compound & space group & system & theory & result \\
\hline
rhombohedral KBiSeTe & R3m & - & PET-MAD-S 1.6 (machine-learned potential) & minimum optical phonon frequency ω$_{min}$ at the Γ point (imaginary modes negative) 58.65 cm^-1; κ$_{l}$,avg (300 K) 1.167 W/(m·K); κ$_{L}$ perpendicular to c at 300 K 1.314 W/(m·K); phonon thermal conductivity along the c-axis at 300 K 0.871 W/(m·K); Tr(κ$_{L}$)/3 at 300 K with zero isotopic mass variance 1.169 W/(m·K) \\
monoclinic SbNO & Cc & (001) biaxial strain, ε = -0.5% & PET-OMat-S (machine-learned potential) & minimum optical phonon frequency ω$_{min}$ at the Γ point (imaginary modes negative) 144.1 cm^-1 \\